Simulation summary

CaMn$_{3}$O$_{6}$ [R$\bar{3}$] by r2SCAN meta-GGA => largest atomic moment 3.94 μB, magnetisation 0.00 T, lead of parallel spins over the best other order -41 meV per magnetic atom
UB [Cmcm] by r2SCAN meta-GGA => largest atomic moment 1.38 μB, magnetisation 0.74 T, size of the spin polarisation at Fermi level 30 %, lead of parallel spins over the best other order 9.2 meV per magnetic atom
K$_{2}$Ni$_{3}$S$_{2}$ [R$\bar{3}$m] by r2SCAN meta-GGA => largest atomic moment 0.66 μB, magnetisation 0.00 T, size of the spin polarisation at Fermi level 0.0 %, lead of parallel spins over the best other order -10 meV per magnetic atom
As$_{4}$CsFe$_{4}$Sr [P4/mmm] by r2SCAN+rVV10 => largest atomic moment 2.88 μB, magnetisation 0.00 T, size of the spin polarisation at Fermi level 0.0 %, lead of parallel spins over the best other order -230 meV per magnetic atom